| compound | system | functional | remark | result |
|---|---|---|---|---|
| an O vacancy near the interface of ZrO2/SiO2 on Si(001) | 0.8 Å into the amorphous SiO2 from interface 3, the second interface of SiO2 with ZrO2, at a site bonded to 1 Si + 2 Zr | TASK | one site in one model; a nearby site is lower; a lower state of another sort isn't counted; not converged with the cell's size; the same calculation in HSE06 missed its lab check | energy of the +2/0 charge transition level above the valence-band maximum of silicon 0.17 eV |
| interstitial hydrogen near the HfSiO₄/Si(001) heterointerface | 4.1 Å into the amorphous HfSiO4 from interface 2, the lower (001) face of Si against HfSiO4, bonded to 1 O at charge +1, bonded to 1 Hf + 1 Si at charge -1 | r2SCAN | one site in one model; one charge is only metastable; includes a wider rearrangement of the stack; the same calculation in HSE06 missed its lab check | energy of the +1/-1 charge transition level above the valence-band maximum of silicon 0.81 eV |
| interstitial nitrogen close to the interface of SiO₂ with the (001) face of silicon (model 2) | d = 1.3 Å into Si from interface 1, 3-fold Si coordination for q = +1, 3-fold for q = -1 | r2SCAN | one site in one model; includes a wider rearrangement of the stack; the defect moves or rebonds away from this site; the same calculation in HSE06 missed its lab check | energy of the +1/-1 charge transition level above the valence-band maximum of silicon 0.55 eV |
| interstitial hydrogen near the Si₃N₄/Si(001) heterointerface | amorphous Si₃N₄ layer, 1.5 Å away from interface 2, bonded to 1 nitrogen when the charge is +1 and to 1 silicon when it is -1 | r2SCAN | one site in one model; one charge is only metastable; the H stays a proton, with its electrons on the stack's own atoms; the same calculation in HSE06 missed its lab check | energy of the +1/0 charge transition level above the valence-band maximum of silicon 1.64 eV |